DFT results

Mg₂Cd₂Te₃S [Cm, no. 8] | HSE06 (remark: doubtful: it includes the strain energy of another functional's geometry) | energy of mixing from MgCdTe2 and MgCdS2 in the Cm structure: 24.54 meV/atom